First-principles data

r2SCAN+rVV10 run on hydroxylated tetragonal SrTiO₃(001) (SrO termination, reconstructed) with Sr-Sr bridging OH and lattice OH, after adsorbing 1.7 HCl per nm², surface area of 1.21 nm² per cell (remark: a rebuilt layer, which a real surface needn't reach) finished: vacuum potential energy step change from the unmodified surface, relative to the deep-slab potential = 0.98 eV
r2SCAN+rVV10 run on initially bare rutile GeO2(110), after replacing 0.9 O per nm² by S, surface area of 1.07 nm² per cell (remark: sensitive to the slab's thickness) finished: vacuum potential energy step change from the unmodified surface, relative to the deep-slab potential = 0.00 eV
RPBE//r2SCAN+rVV10 run on clean adatom/rest-atom reconstructed Si(111)-(2×2) after uptake of 3.9 HF/nm², surface area of 1.53 nm² per cell (remark: a rebuilt layer, which a real surface needn't reach; r2SCAN+rVV10 missed its lab check on level shifts) finished: vacuum potential energy step change from the unmodified surface, relative to the deep-slab potential = 0.52 eV
RPBE//r2SCAN+rVV10 run on Ge(110), with one H on each top Ge atom, after adsorbing 4.4 H per nm², 1.36 nm² cell (remark: a rebuilt layer, which a real surface needn't reach; r2SCAN+rVV10 missed its lab check on level shifts) finished: vacuum potential energy step change from the unmodified surface, relative to the deep-slab potential = 0.03 eV
HSE06//r2SCAN+rVV10 run on hydroxylated α-Al2O3(0001), with 15.3 bridging OH per nm², after replacing 5.1 OH per nm² by Br, 1.37 nm² cell (remark: a rebuilt layer, which a real surface needn't reach) finished: vacuum potential energy step change from the unmodified surface, relative to the deep-slab potential = 2.84 eV
HSE06//r2SCAN+rVV10 run on originally bare (010) face of alpha-MoO₃ after uptake of 7.0 HBr molecules per square nanometer, surface area of 1.29 nm² per cell (remark: a rebuilt layer, which a real surface needn't reach; the slab may be too thin) finished: vacuum potential energy step change from the unmodified surface, relative to the deep-slab potential = -1.39 eV
RPBE//r2SCAN+rVV10 run on rearranged form of amorphous Si₃N₄ with F and NH, after adsorbing 0.9 HF per nm², surface area of 1.16 nm² per cell (remark: a rebuilt layer, which a real surface needn't reach; one patch of a glass that a learned potential made) finished: vacuum potential energy step change from the unmodified surface, relative to the deep-slab potential = -0.13 eV
rev-vdW-DF2//r2SCAN+rVV10 run on clean (001) surface of anatase TiO₂ with 3.1 O nm⁻² exchanged for Br at a ratio of 2 Br per O, surface area of 1.28 nm² per cell (remark: a rebuilt layer, which a real surface needn't reach; the starting surface has a lower form) finished: vacuum potential energy step change from the unmodified surface, relative to the deep-slab potential = 1.03 eV
rev-vdW-DF2//r2SCAN+rVV10 run on hydroxylated monoclinic ZrO2(-111), with 4.5 bridging OH per nm², after adsorbing 0.8 HCl per nm², 1.33 nm² cell (remark: a rebuilt layer, which a real surface needn't reach) finished: vacuum potential energy step change from the unmodified surface, relative to the deep-slab potential = 0.23 eV
rev-vdW-DF2//r2SCAN+rVV10 run on AlN(0001), with NH2 on three in four of the top Al atoms and NH3 on the rest, after adsorbing 1.0 HCl per nm², 1.00 nm² cell (remark: a rebuilt layer, which a real surface needn't reach; the polar slab has an unscreened field) finished: vacuum potential energy step change from the unmodified surface, relative to the deep-slab potential = 0.69 eV
r2SCAN+rVV10 run on (0001)-oriented GaN with OH (θ = 0.75) and H₂O (θ = 0.25) preadsorbed on separate top Ga atoms, plus HCl adsorbed at an areal density of 5.7 × 10¹⁴ cm⁻², surface area of 1.05 nm² per cell (remark: a rebuilt layer, which a real surface needn't reach; the polar slab has an unscreened field; the starting surface has a lower form) finished: vacuum potential energy step change from the unmodified surface, relative to the deep-slab potential = 1.40 eV
rev-vdW-DF2//r2SCAN+rVV10 run on reconstructed fluorinated wurtzite ZnO(10-10) surface bearing F, after replacement of 0.7 O atoms per nm² with 2 F each, surface area of 1.34 nm² per cell finished: vacuum potential energy step change from the unmodified surface, relative to the deep-slab potential = 0.02 eV